First-principles data

$\mathrm{V_{Ge}}^{0}$ in CaGeO$_{3}$ (space group R$\bar{3}$, No. 148) (periodic cell with 40 atoms) was studied in DFT (PBEsol), where its calculated width of the largest electronic gap close to E$_{F}$ equals 3.329 eV and its calculated energy of the lowest unoccupied state relative to the highest occupied state equals 0.000 eV.
$\mathrm{Ag_{Zn}}$ in MgHg$_{2}$ZnTe$_{4}$ (space group P3m1, No. 156) (site fraction 1/4) was studied in HSE06 hybrid DFT, where its calculated width of the largest electronic gap close to E$_{F}$ equals 0.818 eV and its calculated energy of the lowest unoccupied state relative to the highest occupied state equals 0.000 eV.
Within HSE06 hybrid DFT, $\mathrm{Nb_{Zn}}$ (site 2 of 4) in 8H-ZnS (site fraction 1/24) (remark: doubtful: the moment doesn't fit the electron count, so bands are partly filled on this k-mesh) is found to have a calculated width of the largest electronic gap close to E$_{F}$ of 1.266 eV, a calculated energy of the lowest unoccupied state relative to the highest occupied state of 0.000 eV, a net spin magnetisation per cell of 1.5 μ_B and a largest local spin magnetic moment μ$_{spin}$ of 1.023 μ_B. When undoped ZnS (8H, P63mc) is measured, the band gap is 3.83 eV.
A neutral O vacancy (2-fold site) in Sr2Nb2O7 (space group C2/m) (33-atom cell) was studied in DD-r²SCANH, where its calculated width of the largest electronic gap close to E$_{F}$ equals 4.990 eV and its calculated energy of the lowest unoccupied state relative to the highest occupied state equals 4.990 eV. When undoped Sr2Nb2O7 (phase not stated) is measured, the band gap is 3.9 eV (indirect, with tail to 3.4 eV, photoelectrolysis quantum efficiency).
$\mathrm{Te_{S}}$ in Ag$_{2}$HgSiS$_{2}$Se$_{2}$ (space group Fmm2, No. 42) (site fraction 1/8) was studied in HSE06 hybrid DFT, where its calculated width of the largest electronic gap close to E$_{F}$ equals 0.951 eV and its calculated energy of the lowest unoccupied state relative to the highest occupied state equals 0.951 eV.
Within TASK, $\mathrm{V_{Se}}^{0}$ in CsLiHgSe$_{2}$ (space group C2/m, No. 12) (periodic cell with 30 atoms) is found to have a calculated width of the largest electronic gap close to E$_{F}$ of 2.755 eV and a calculated energy of the lowest unoccupied state relative to the highest occupied state of 2.755 eV.
PdSe$_{6}$Cl$_{2}$ (space group P2$_{1}$/c, No. 14) was studied in HISS, where its calculated width of the largest electronic gap close to E$_{F}$ equals 2.347 eV and its calculated energy of the lowest unoccupied state relative to the highest occupied state equals 2.347 eV.
Within DFT (PBEsol), YSc$_{3}$In$_{2}$N$_{6}$ (space group P2/m, No. 10) is found to have a calculated width of the largest electronic gap close to E$_{F}$ of 0.763 eV and a calculated energy of the lowest unoccupied state relative to the highest occupied state of 0.763 eV.